Calculated properties

| crystal | symmetry | case | theory | remark | result |
|---|---|---|---|---|---|
| bixbyite indium oxide | Ia-3, cubic | oxygen vacancy defect, charge +1, spin 1/2, about C1 symmetry, nucleus: In with 6 O at 2.13 to 2.22 Å, 6.74 Å from the atom with the most spin | HSE06 | probably depends on the cell's size; the isotropic part lacks core polarization | isotropic ¹¹⁵In hyperfine coupling a 168 MHz; axial ¹¹⁵In hyperfine coupling b (A∥ = a + 2b) 1.85 MHz |
| SiO2 (amorphous) | - | reaction Si-O + H2O → Si-OH + H-O of one molecule with one Si-O bond, at one 1.63 Å bond picked as typical, with the attacked Si bonded to 4 O, and the leaving O to 2 Si at an angle of 126° to the bond | r2SCAN on r2SCAN+rVV10 geometries | barely checked against measurements; a learned potential made the glass; probably about 0.2 eV too low, to judge by coupled cluster on molecules | transition-state energy (relative to the free gas and the empty glass) 1.52 eV; activation barrier (from the molecule's lowest state beside the bond) 1.81 eV |
| Ir/Ti/Ir via interface, fcc Ir(111) on both sides, with 4 atomic planes of hcp Ti(0001) | - | listed from the bottom up, matched at 16:13:16 surface cells, strained by up to 1.8%, each crystal's close-packed rows turned from the last one's by 14° then 14°, the two leads twinned | r²SCAN | an idealized interface | interlayer spacing (between the Ti and the upper Ir) 2.17 Å; shortest Ti-Ir distance (between the Ti and the upper Ir) 2.38 Å |
| the gas-phase dissociative electron attachment e⁻ + CFI3 → CI3 + F⁻ | - | - | r2SCAN-D4//ωB97X-D3(BJ) | not checked against measurements | thermochemical threshold energy at 0 K 0.82 eV |
| gas-phase reaction CrCl → Cr + Cl | - | - | PBE0-D3(BJ) | - | bond dissociation enthalpy at 298 K 368.3 kJ/mol; reaction entropy at 298 K and 1 bar 88 J/(mol K) |
| otherwise H-covered Si(110) | - | reaction SiH2I2(g) → SiH2I* + I* (dissociative adsorption) at two bonded surface atoms (bare Si and bare Si), 1.25 nm² cell | r2SCAN+rVV10 | - | zero-point correction to the adsorption energy before reaction 0.01 eV; zero-point correction to the reaction energy (from the separated reactants to the product) 0.04 eV |
| Co diffusion along the bcc Nb Σ5[001](210) STGB | - | - | r²SCAN | this method missed its lab check; may depend on the cell's width | activation energy including any defect formation (along [1-20]) 2.44 eV; activation energy in the easiest direction minus the bulk's -0.86 eV; activation energy in the easiest direction minus the bulk's, plus the segregation energy -1.46 eV |
| pristine Ru(0001) vs. AlN(0001) (top Al layer capped with 75% NH2 and 25% NH3) | - | initial uptake of bis(ethylcyclopentadienyl)ruthenium after the inhibitor acetic acid (100 Pa; a layer with a one-molecule gap in each cell wherever it stays), precursor at 10 Pa | transition-state theory on optB88-vdW//r2SCAN+rVV10 (no better than guessing on published processes) | r2SCAN+rVV10 missed its lab check on sticking probabilities; first steps on ideal surfaces, not a film's selectivity; this approach missed its lab check on selectivity; uptake on AlN may be too low; uptake on Ru(0001) is rough | log10 of the uptake rate on Ru(0001) over that on AlN (150 °C) 23.2; log10 of the uptake rate on Ru(0001) over that on AlN (250 °C) 18.6; log10 of the uptake rate on Ru(0001) over that on AlN (350 °C) 15.5 |